Calculated properties

## tetragonal TlInTeO<sub>6</sub> (P-42<sub>1</sub>m)
HSE results
calculated smallest direct gap: 1.18 eV
bandgap calculated with spin–orbit coupling (SOC): 1.14 eV

## rhombohedral Dy<sub>15</sub>SbO<sub>24</sub> (R3)
r²SCAN results
density: 8.18 g/cm^3
energy relative to competing phases: 37 meV atom⁻¹

## rhombohedral lutetium copper zinc selenide LuCuZnSe<sub>3</sub> (R3m)
DD-r²SCANH with spin-orbit coupling results
minimum direct energy gap less the fundamental gap with the dielectric-dependent hybrid DD-r²SCANH: 0.36 eV

## trigonal BSe (P-3m1)
HSE results
formation energy from the elements: -0.23 eV/atom

## orthorhombic Fe-Co-Pt compound FeCoPt (Imm2)
r²SCAN results
magnetic moment: 1.80 μB/atom

## cubic lithium cadmium chloride Li<sub>2</sub>CdCl<sub>4</sub> (Fd-3m)
r²SCAN+rVV10 results
m<sub>e</sub>*: 0.45 mₑ

## orthorhombic Sm-Pd-Ga compound Sm<sub>3</sub>Pd<sub>3</sub>Ga<sub>8</sub>(123) surface (Immm)
r²SCAN results
E<sub>ads</sub>(H) from r2SCAN: -0.51 eV

## monoclinic In<sub>2</sub>GeTe<sub>6</sub> (C2/c)
r²SCAN+rVV10 results
formation energy from the elements: -0.15 eV/atom

## rhombohedral ZnAlSbTe (R3m)
r²SCAN results
mean atomic volume: 29.1 Å3/atom

## rhombohedral gold scandium selenide AuScSe<sub>2</sub> (R-3m)
r²SCAN+rVV10 results
formation energy from the elements: -1.15 eV/atom

## Nb4Co5Sb5 (I-4)
r²SCAN+rVV10 results
formation energy from the elements: -0.37 eV/atom

## orthorhombic CuCo<sub>2</sub>O<sub>3</sub>(OH) (Pmn2<sub>1</sub>)
r²SCAN+U results
calculated smallest direct gap: 2.00 eV

## orthorhombic W-Ru-Os compound WRu<sub>2</sub>Os (Cmcm)
r²SCAN results
shear modulus G: 194 GPa
Young's modulus: 492 GPa

## monoclinic Sr<sub>3</sub>GeSi<sub>2</sub>O<sub>9</sub> (C2/c)
r²SCAN+rVV10 results
formation energy from the elements: -3.06 eV/atom

## tetragonal Sr<sub>4</sub>Ga<sub>2</sub>O<sub>6</sub>Te (I4/mmm)
r²SCAN+rVV10 results
formation energy from the elements: -2.62 eV/atom

## trigonal Sc<sub>2</sub>Ge<sub>3</sub>Br<sub>12</sub> (P-31m)
r²SCAN+rVV10 results
shear modulus G: 10 GPa
Young's modulus: 24 GPa

## Ba4Nb3F23 (Cc)
r²SCAN results
density: 4.71 g/cm^3
energy relative to competing phases: 19 meV atom⁻¹
E<sub>coh</sub>: 5.37 eV/atom

## orthorhombic silver copper oxide AgCu<sub>3</sub>O<sub>4</sub> (Cmmm)
r²SCAN results
formation energy from the elements: -0.62 eV/atom

## AcMg3Sb3 (R-3)
r²SCAN+rVV10 results
mean atomic volume: 32.2 Å3/atom

## Sc7HfW11SbO48 (P1), neutral O vacancy, O-rich
r²SCAN results
defect formation enthalpy ΔH<sub>f</sub>: 2.13 eV

## rhombohedral GaHfOSe<sub>2</sub> (R3m)
r²SCAN results
bulk modulus B: 28 GPa

## LiCa2ZnN (P4/mmm)
r²SCAN results
formation energy from the elements: -0.44 eV/atom

## Mg5InSb4 (P-3m1)
r²SCAN results
mean atomic volume: 27.0 Å3/atom

## triclinic copper technetium oxide CuTcO<sub>4</sub> (P-1)
r²SCAN results
magnetic moment: 0.00 μB/atom